NbS2 (P6_3/mmc), isolated sheet, 4 layers
functional: PBE+D3(BJ)
average nearest-neighbor distance: 2.465 Å
vertical height h between the lowest and highest atoms: 20.55 Å
average spacing between adjacent layers: 5.802 Å

RuNi3 (Pmmn), (100) surface, 6.2 Å film
functional: GGA-PBEsol
average nearest-neighbor distance: 2.456 Å
distance between the top and bottom atomic planes of the slab: 4.050 Å
minimum distance between any two atoms: 2.434 Å

(1 1 0)-oriented FeCoB surface (Fmmm), 3.5 Å film
functional: GGA-PBEsol
average nearest-neighbor distance: 1.957 Å
distance between the top and bottom atomic planes of the slab: 2.450 Å
minimum distance between any two atoms: 1.825 Å

WMoTe4 (Cm), isolated sheet, 2 layers
functional: r2SCAN+D3(BJ)
average nearest-neighbor distance: 2.719 Å
vertical height h between the lowest and highest atoms: 10.70 Å
average spacing between adjacent layers: 7.106 Å

(11-20)-oriented HfNbCN surface (R3m), 6.4 Å film
functional: GGA-PBE
average nearest-neighbor distance: 2.120 Å
distance between the top and bottom atomic planes of the slab: 4.793 Å
minimum distance between any two atoms: 2.077 Å

(1 1 0)-oriented LiSc2Pt surface (Fm-3m), 4.6 Å film
functional: r²SCAN
average nearest-neighbor distance: 2.693 Å
distance between the top and bottom atomic planes of the slab: 2.705 Å
minimum distance between any two atoms: 2.610 Å

Sb2Te3 (R-3m), isolated sheet, 3 layers
functional: PBE+D3(BJ)
average nearest-neighbor distance: 3.023 Å
vertical height h between the lowest and highest atoms: 27.40 Å
average spacing between adjacent layers: 10.02 Å

(1 0 0)-oriented TaWMo surface (Fmm2), 7.9 Å film
functional: GGA-PBEsol
average nearest-neighbor distance: 2.606 Å
distance between the top and bottom atomic planes of the slab: 6.344 Å
minimum distance between any two atoms: 2.534 Å